1. trigonal NbMoCN (P3m1): r²SCAN formation energy -0.52 eV per atom
2. orthorhombic In4AlN3Sb2 (Imm2): HSE06 formation energy 0.02 eV per atom
3. rhombohedral CaBi2GeO6 (R3): SevenNet-0 (machine-learned potential) elastic stiffness c44 30.36 GPa, isotropic Poisson ratio (VRH) 0.351, longitudinal wave speed c_L in a polycrystal 4.014 km s⁻¹, speed of sound (shear waves, polycrystal) 1.925 km s⁻¹, θ_D from the mean sound velocity 267.8 K
4. rhombohedral C5N4 (R3c), at 1 gigapascals: r2SCAN+D3(BJ) average volume per atom 12.9 Å^3/atom
5. Mo2AuSe4 (Fd-3m): PBEsol+DMFT (remark: not the ground state) calculated band gap 0.00 eV
6. monoclinic GaB4AsSb4 (Cm), -2.4% biaxial strain parallel to (001): optB88-vdW density of states within about 0.2 eV of the Fermi energy 0.044 states/eV per atom
7. orthorhombic KAlSeTe (P2221): LAK calculated band gap 2.87 eV
8. orthorhombic Al8N7As (Fmm2): r²SCAN G_H 109.2 GPa, E_VRH 272.6 GPa, isotropic Poisson ratio (VRH) 0.248, empirically estimated Vickers hardness 16.49 GPa, longitudinal wave speed c_L in a polycrystal 9.658 km s⁻¹